Simulation summary

formula  symmetry  system  functional  result  experiment
W2Si3  I4/mmm  -  r2SCAN  net magnetic moment 0.00 μB per atom  -
NiInSn  R-3m  (01-12) surface  PET-MAD, on a structure that it relaxed and DFT didn't  adsorption energy of H by a learned potential, which relaxed the structure -0.25 eV; adsorption energy of CO by a learned potential, which relaxed the structure -1.21 eV; adsorption energy of H less that of CO by a learned potential, which relaxed the structure 0.96 eV  -
LaEuAsSe  P4/mmm  -  r2SCAN+rVV10  calculated band gap 0.00 eV  -
Sc2AsI2  R-3m  -  optB86b-vdW  net magnetic moment 0.00 μB per atom  -
GeF2Cl2  -  -  VASP (PBE-TS)  lattice energy 43.4 kJ/mol; molar volume 73.4 cm³/mol; density 2.47 g/cm³  -
ordered Mg0.5Zn0.5O  P3121  -  DD-r2SCANH with spin-orbit coupling  calculated band gap 5.16 eV  Mg0.5Zn0.5O (alloy): band gap = 4.5 eV (film)
CaZrNi4  F-43m  -  r2SCAN  net magnetic moment 0.00 μB per atom  -
Na2PdCl4  P21/c  -  HSE06  calculated band gap 2.87 eV  -